{"compound": "Ba2 Fe3 O8 Y1", "space_group": "P4/mmm", "system": "-2.25% biaxial strain in (100), no Poisson relaxation", "method": "r²SCAN", "net magnetic moment μ [Bohr magnetons per atom]": 1.01}
{"compound": "Co3 Fe1 Ni3", "space_group": "P63/m", "system": "under biaxial strain of -3.6% in the (0001) plane", "method": "r²SCAN", "net magnetic moment μ [Bohr magnetons per atom]": 1.41}
{"compound": "Au1 C2 Fe4 Ge1", "space_group": "P-6m2", "method": "GGA-PBEsol", "net magnetic moment μ [Bohr magnetons per atom]": 0.62}
{"compound": "Au1 F6 Ru1", "space_group": "P-31c", "method": "r²SCAN+D3(BJ)", "net magnetic moment μ [Bohr magnetons per atom]": 0.38}